DFT (LDA) predicts that InGaAl2P4 (P1) has a total energy minus that of the Pm configuration in which 62% of pairs are unlike of -0.014 meV/atom. DFT-PBE gives In2GaAlP2As2 (P1) a total energy minus that of the Pm configuration in which 62% of pairs are unlike of 0.650 meV/atom. DFT (LDA) predicts that In2Ga2P2SbAs (Pm) (Pm order with 46% unlike pairs) (remark: doubtful: it includes the strain energy of another functional's geometry) has a total energy minus that of the Pm configuration in which 62% of pairs are unlike of 18.67 meV/atom.